Within DFT (r2SCAN), Pd₃Pt₃Cu₄ in P2/c, No. 13 (2 + 2 superlattice) is found to have an average distance from Pd to its 12 nearest neighbors of 2.737 Å and an average distance from Pt to its 12 nearest neighbors of 2.734 Å. Pd5Pt5Ru2 in Pmmm (1 + 1 superlattice) was studied in DFT (r2SCAN), where its average distance from Pd to its 12 nearest neighbors equals 2.763 Å.